DFT results

LiGeTaO5 (P21/c) / r²SCAN shifted to the HSE06 gap / absorption threshold for vertical transitions at α = 1 μm⁻¹: 6.02 eV / computed absorption onset relative to the band gap: 0.46 eV / absorption threshold for vertical transitions at α = 10 μm⁻¹: 6.22 eV / α_dir(589 nm): 0.00 per μm / maximum theoretical PV efficiency for a 0.5-micrometer-thick absorber (direct absorption only): 0.0 %
Na3Sc2AlSe6 (C2/m) / r²SCAN / mean Bader charge on sodium atoms: 0.86 e / mean Bader charge on scandium atoms: 1.82 e / mean Bader charge on aluminum atoms: 2.22 e / mean Bader charge on selenium atoms: -1.41 e
La4Pt3Au (Pmm2) / r²SCAN / perceptual lightness L*: 68 / CIELAB red-green coordinate a*: 5 / color parameter b*: -4 / chroma (C*ab): 7
C21H14ClFO2 (P-1) / r²SCAN+rVV10 / nearest-neighbour C–H distance: 1.08 angstrom / nearest-neighbour C–O distance: 1.24 angstrom / nearest-neighbour C–F distance: 1.34 angstrom / C–C nearest-neighbor distance: 1.35 angstrom / nearest-neighbour C–Cl distance: 1.73 angstrom
AgScSnTe3 (P21/m) / r²SCAN+rVV10 / distance to the convex hull: 51 meV atom⁻¹ / cohesive energy Ec: 3.73 eV/atom / calculated density: 6.48 g/cm3 / E_form (SOC): -0.657 eV/atom
C14H8F16I2N2 (P-1) / r²SCAN+rVV10 / distance to the convex hull: 295 meV atom⁻¹ / cohesive energy Ec: 4.49 eV/atom / calculated density: 2.49 g/cm3 / E_form (SOC): -0.844 eV/atom
V3SeBr7 (Cm) / r²SCAN+U+rVV10 / electron band mass: 12.00 m_e
LaPt4Bi12 (Im-3) / r²SCAN+rVV10 / N(EF): 0.58 per eV per atom
SrCa2Ag4 (Immm) / r²SCAN / bulk modulus: 40 GPa
PaOTe (P4/nmm) / r²SCAN+rVV10 / DOS at the Fermi level (SOC included): 0.93 per eV per atom
FeGaAl (Pmmm) / r²SCAN / reflectance dip wavelength: 480 nm / reflectance at the dip minimum: 36 %
Na2CaFeCl6 (P1) / r²SCAN+U / electron band mass: 21.00 m_e
Ta2Mn3Si (P6_3/mmc) / r²SCAN / resistivity–mean free path product along the worst axis: 21.1 ×10⁻¹⁶ Ω m²
LaHgTc2O8 (P-3m1) / r²SCAN+rVV10 / magnitude of the Tc spin magnetic moment with spin-orbit coupling: 0.20 μB / total spin magnetization with SOC: 1.00 μB per formula unit
Sr2YHfO6 (P21/c) / r²SCAN / mean Bader charge on strontium atoms: 1.61 e / mean Bader charge on yttrium atoms: 2.20 e / mean Bader charge on hafnium atoms: 2.68 e / mean Bader charge on oxygen atoms: -1.35 e
Ac3WO7 (Cmcm) / r²SCAN+U / mean atomic volume: 16.4 Å³/atom